First-principles data

Formula; Symmetry; Functional; Result
BiCuW2O8; C2/m; r2SCAN+rVV10; formation energy per atom -1.92 eV per atom
Ba3ScN3; P6_3/m; r²SCAN; "shear modulus G 14 GPa; elastic modulus (E) 38 GPa"
Sc2AlSi2; P4/mbm; r²SCAN; "elongation of the Wulff polyhedron 1.22; flatness of the minimum-surface-energy crystal shape 1; percentage of total facet area from the dominant form in the equilibrium morphology 37 %; weighted surface energy of the Wulff shape 1.37 J/m2; formation energy E_f of 5 nm NPs -0.551 eV per atom; sphericity of the Wulff shape 0.95"
Ru3Si; P4/mmm; r²SCAN; "shear modulus G 184 GPa; elastic modulus (E) 459 GPa"
W15RhB16; C2; r²SCAN; V/N 10.3 Å^3/atom
kappa-Hf9Mo4Co; -; r2SCAN+rVV10; net spin moment 0.00 μB per atom
Cu2HgSnSe2S2; C2; r²SCAN; formation energy per atom -0.36 eV per atom
Ru3Rh; P6_3/mmc; r²SCAN; net spin moment 0.00 μB per atom